r2SCAN meta-GGA run on AuSnAs (space group #156), substitutional Pb impurity at the Sn site, substituted fraction x = 1/9 finished: energy of substitution = 0.2 eV
HSE06 hybrid DFT run on Au3InGaSb (space group P21/m), (001) surface, 8.1 Å film (remark: doubtful: the k-mesh, or the interpolation on it, may be too coarse) finished: work function φ = 4.3 eV
r2SCAN+SOC run on BaGeAs (space group #187), (112̄0) face, d_slab = 18.3 Å (remark: doubtful: it includes the strain energy of another functional's geometry) finished: surface energy γ = 0.1 J m-2
r2SCAN meta-GGA run on SrTeO₄ (space group #13), (010) face, d_slab = 12.1 Å finished: calculated minimum direct band gap = 2.631 eV